Simulation summary

[RPBE on rescaled r2SCAN geometries] TaC in Fm-3m, N trapped at a vacancy of C (remark: not checked against measurements): base-10 logarithm of the number of vacancies per host atom needed to bind half of the nitrogen atoms at 100 °C = -66.5, base-10 logarithm of the number of vacancies per host atom needed to bind half of the nitrogen atoms at 400 °C = -36.9, base-10 logarithm of the number of vacancies per host atom needed to bind half of the nitrogen atoms at 800 °C = -23.1
[r2SCAN] AlOs in Pm-3m, cubic, N bound to the Os vacancy (remark: not checked against measurements): base-10 logarithm of the number of vacancies per host atom needed to bind half of the nitrogen atoms at 100 °C = -9.9, base-10 logarithm of the number of vacancies per host atom needed to bind half of the nitrogen atoms at 400 °C = -5.9, base-10 logarithm of the number of vacancies per host atom needed to bind half of the nitrogen atoms at 800 °C = -4.0